Computed values

crystal; symmetry; system; theory; remark; result
rocksalt gallium nitride; Fm-3m; W at the Ga position, on 1 of 16 sublattice sites; HSE12; doubtful; net spin moment of the cell 3 μB
2H-tin disulfide; P-3m1; Cd at the Sn position, on 1 of 9 sublattice sites; HSE; doubtful: it includes the strain energy of another functional's geometry; substitution energy 2.97 eV
MgLaIr2Ge2; P-3m1; -; GGA-PBEsol; -; lowest optical phonon at the zone centre (negative if imaginary) 55.19 cm⁻¹
Hf2ZrTi3Sn3; Amm2; -; r²SCAN; -; theoretical band gap 0.00 eV
Y2ZnIn; Fm-3m; (110) surface, 10.3 Å film; r²SCAN; doubtful; density of states within about 0.2 eV of the Fermi level 0.873 states/eV per atom
LaRhNiSi2; P4/nmm; (100) surface, 6.1 Å film; TASK; -; work function 3.48 eV
Nb4W3Mo4; C2/m; -; r²SCAN; -; "lattice constant a 28.80 Å; lattice constant b 4.530 Å; lattice constant c 2.778 Å; density 12.00 g/cm³; mean distance to the nearest neighbour 2.757 Å; β of the conventional cell 93.61 °"
YScNb2Ge2; P4mm; -; SCAN; -; density of states within about 0.4 eV of the Fermi level 0.750 states/eV per atom
magnesium sulfide (10-10); P63mc; 3.5 Å thick; HSE06@PBE; -; electron affinity 3.32 eV
SrAl2Te4; Cccm; neutral missing Al atom, 28-atom simulation cell; revM06; -; theoretical gap between filled and empty levels 0.000 eV
ThSi2-type yttrium disilicide (110); -; 13.8 Å thick; GGA-PBEsol; -; surface energy 0.91 J/m2
Nb4W2Si3Ge; Amm2; -; HSE; -; "density of states within about 0.4 eV of the Fermi level 0.449 states/eV per atom; energy of mixing from Nb2WSi2 and Nb2WGe2 in the P4/mbm structure 0.117 meV/atom"
Pd3NiSi4; Pm; -; r²SCAN+rVV10; -; density of states within about 0.4 eV of the Fermi level 0.281 states/eV per atom
ZrCo3B2; R-3m; Nb at the Zr position (site 1 of 2), on 1 of 6 sublattice sites; HSE; -; density of states within about 0.4 eV of the Fermi level 0.303 states/eV per atom
Mg5Sc6Al; Cmmm; neutral Sc vacancy (next to 2 Al, 6 Mg and 6 Sc), 36-atom cell; r²SCAN; -; density of states within about 0.4 eV of the Fermi level 0.916 states/eV per atom
SnZnO2 (001); P-1; 13.3 Å thick; HSE; -; theoretical smallest direct gap 2.427 eV
Ge2Si5C; Cm; Sn substituting for Si (site 4 of 5), 1 in 30; HSE; -; substitution energy 0.17 eV
zircon-type neodymium vanadate; -; P at the vanadium position, on 1 of 6 sublattice sites; r²SCAN; doubtful; density of states within about 0.4 eV of the Fermi level 0.321 states/eV per atom
Nb12Ga6B5C; P-31m; -; SevenNet-l3i5 (machine-learned potential); -; volume 15.3 Å³/atom
dinickel silicide (010); Pmmn; 3.8 Å thick; r²SCAN; -; surface energy 2.17 J/m2
H2InPO5 (100); P-1; 10.4 Å thick; r²SCAN; -; surface energy 1.05 J/m2
Zr5RhZn4 (110); P4/mmm; 9.4 Å thick; DFT-LDA; doubtful: it includes the strain energy of another functional's geometry; surface energy 2.14 J/m2
Be2Hf (11-20); P6/mmm; 7.5 Å thick; GGA-PBEsol; -; work function 4.35 eV
Hf2Zr5C7; R-3m; neutral Zr vacancy (site 3 of 3), 42-atom cell; rev-vdW-DF2; -; density of states within about 0.4 eV of the Fermi level 0.279 states/eV per atom